{"compound": "Ba4FeCoO6", "space_group": "C2/m", "method": "HISS", "longitudinal sound velocity v_l (polycrystalline) [km/s]": 4.990, "polycrystalline shear wave velocity [km/s]": 2.653, "Debye temperature from elastic wave velocities [K]": 343.7}
{"compound": "Na2TiCrS4", "space_group": "P2/m", "method": "DFT (PBEsol)", "remark": "doubtful", "longitudinal sound velocity v_l (polycrystalline) [km/s]": 5.888, "polycrystalline shear wave velocity [km/s]": 3.438, "Debye temperature from elastic wave velocities [K]": 438.4}
{"compound": "Fr2AgAsCl6", "space_group": "Fm-3m", "method": "PET-MAD-S 1.6+D3(BJ) (machine-learned potential)", "longitudinal sound velocity v_l (polycrystalline) [km/s]": 3.449, "polycrystalline shear wave velocity [km/s]": 1.867, "Debye temperature from elastic wave velocities [K]": 204.8}
{"compound": "Fe2Pd3Ni", "space_group": "C2/m", "method": "DFT (PBEsol)", "longitudinal sound velocity v_l (polycrystalline) [km/s]": 5.458, "polycrystalline shear wave velocity [km/s]": 2.843, "Debye temperature from elastic wave velocities [K]": 402.3}
{"compound": "ordered SrSe0.75S0.25", "space_group": "Pm-3m", "method": "DFT (PBEsol)", "longitudinal sound velocity v_l (polycrystalline) [km/s]": 4.452, "polycrystalline shear wave velocity [km/s]": 2.622, "Debye temperature from elastic wave velocities [K]": 281.3}
{"compound": "Ti4As4Te3Se", "space_group": "C2", "method": "DFT (PBEsol)", "remark": "doubtful: it relaxed to a cell whose proportions differ from the given one's by over 8%", "longitudinal sound velocity v_l (polycrystalline) [km/s]": 5.394, "polycrystalline shear wave velocity [km/s]": 3.309, "Debye temperature from elastic wave velocities [K]": 407.4}
{"compound": "Hg3MgZn3Se7", "space_group": "P1", "method": "DFT (PBEsol)", "longitudinal sound velocity v_l (polycrystalline) [km/s]": 3.566, "polycrystalline shear wave velocity [km/s]": 1.737, "Debye temperature from elastic wave velocities [K]": 197.6}
{"compound": "Mo2WH3", "space_group": "Cmcm", "method": "hybrid DFT (HSE06)", "longitudinal sound velocity v_l (polycrystalline) [km/s]": 6.549, "polycrystalline shear wave velocity [km/s]": 3.673, "Debye temperature from elastic wave velocities [K]": 593.9}
{"compound": "PdNiIn2", "space_group": "Fm-3m", "method": "PET-OMat-S (machine-learned potential)", "longitudinal sound velocity v_l (polycrystalline) [km/s]": 3.957, "polycrystalline shear wave velocity [km/s]": 1.780, "Debye temperature from elastic wave velocities [K]": 232.8}
{"compound": "MgCdZnTeSe2", "space_group": "C2", "method": "DFT (PBEsol)", "longitudinal sound velocity v_l (polycrystalline) [km/s]": 3.825, "polycrystalline shear wave velocity [km/s]": 1.857, "Debye temperature from elastic wave velocities [K]": 206.2}
{"compound": "ordered Mg0.5Zn0.5PtO3", "space_group": "R3", "method": "DFT (PBEsol)", "longitudinal sound velocity v_l (polycrystalline) [km/s]": 5.898, "polycrystalline shear wave velocity [km/s]": 3.025, "Debye temperature from elastic wave velocities [K]": 460.7}
{"compound": "LiTlC", "space_group": "F-43m", "method": "DFT (PBEsol)", "longitudinal sound velocity v_l (polycrystalline) [km/s]": 4.226, "polycrystalline shear wave velocity [km/s]": 2.536, "Debye temperature from elastic wave velocities [K]": 346.4}
{"compound": "ScHf3Ti2", "space_group": "Amm2", "method": "hybrid DFT (HSE06)", "longitudinal sound velocity v_l (polycrystalline) [km/s]": 4.595, "polycrystalline shear wave velocity [km/s]": 2.692, "Debye temperature from elastic wave velocities [K]": 321.5}
{"compound": "Sn2Ge4Si3C3", "space_group": "P1", "method": "MACE-MPA-0 (machine-learned potential)", "longitudinal sound velocity v_l (polycrystalline) [km/s]": 5.214, "polycrystalline shear wave velocity [km/s]": 2.519, "Debye temperature from elastic wave velocities [K]": 323.3}
{"compound": "ordered Ba0.5Ca0.5GeO3", "space_group": "Fm-3m", "method": "MACE-MPA-0 (machine-learned potential)", "longitudinal sound velocity v_l (polycrystalline) [km/s]": 7.340, "polycrystalline shear wave velocity [km/s]": 4.369, "Debye temperature from elastic wave velocities [K]": 632.4}
{"compound": "ZrRuCoGa", "space_group": "F-43m", "method": "hybrid DFT (HSE06)", "longitudinal sound velocity v_l (polycrystalline) [km/s]": 6.200, "polycrystalline shear wave velocity [km/s]": 3.538, "Debye temperature from elastic wave velocities [K]": 481.3}
{"compound": "Y2CoNiIn4", "space_group": "Amm2", "method": "DFT (PBEsol)", "longitudinal sound velocity v_l (polycrystalline) [km/s]": 4.324, "polycrystalline shear wave velocity [km/s]": 2.276, "Debye temperature from elastic wave velocities [K]": 279.2}
{"compound": "Sn6SiGe5", "space_group": "Cm", "method": "MACE-MPA-0 (machine-learned potential)", "longitudinal sound velocity v_l (polycrystalline) [km/s]": 3.674, "polycrystalline shear wave velocity [km/s]": 1.871, "Debye temperature from elastic wave velocities [K]": 204.1}
{"compound": "W2VC2Si", "space_group": "Cm", "method": "DFT (PBEsol)", "longitudinal sound velocity v_l (polycrystalline) [km/s]": 5.769, "polycrystalline shear wave velocity [km/s]": 3.118, "Debye temperature from elastic wave velocities [K]": 461.3}
{"compound": "CoNi2Cu3Sn6", "space_group": "R-3", "method": "DFT (PBEsol)", "longitudinal sound velocity v_l (polycrystalline) [km/s]": 4.500, "polycrystalline shear wave velocity [km/s]": 2.315, "Debye temperature from elastic wave velocities [K]": 298.0}
{"compound": "ordered KBr0.75Cl0.25", "space_group": "Imm2", "method": "DFT (PBEsol)", "longitudinal sound velocity v_l (polycrystalline) [km/s]": 2.791, "polycrystalline shear wave velocity [km/s]": 1.239, "Debye temperature from elastic wave velocities [K]": 119.6}
{"compound": "tribarium silicate (Ba3SiO5)", "space_group": "P-43m", "method": "rigid-ion Morse (force field)", "longitudinal sound velocity v_l (polycrystalline) [km/s]": 4.439, "polycrystalline shear wave velocity [km/s]": 2.429, "Debye temperature from elastic wave velocities [K]": 302.4}
{"compound": "ordered Zn0.5Cd0.5SnO3", "space_group": "R3", "method": "DFT (PBEsol)", "longitudinal sound velocity v_l (polycrystalline) [km/s]": 6.175, "polycrystalline shear wave velocity [km/s]": 3.207, "Debye temperature from elastic wave velocities [K]": 468.3}
{"compound": "Ba4Cu", "space_group": "Pm-3m", "method": "SevenNet-0 (machine-learned potential)", "longitudinal sound velocity v_l (polycrystalline) [km/s]": 2.392, "polycrystalline shear wave velocity [km/s]": 1.174, "Debye temperature from elastic wave velocities [K]": 105.9}